formula; space group; system; method; γ_surf [J/m2]
Cs2S3; Cmc21; (100) slab, 15.1 Å slab; DFT (PBEsol); 0.18
B1 GdN; -; (001) slab, 5.0 Å slab; SevenNet-l3i5 (machine-learned potential); 0.66
Ta6Mo; C2/m; (001) surface, 7.2 Å film; PET-OMat-S (machine-learned potential); 2.70
delta′-NTi2; I41/amd; (001) slab, 6.6 Å slab; PET-OMat-S (machine-learned potential); 1.83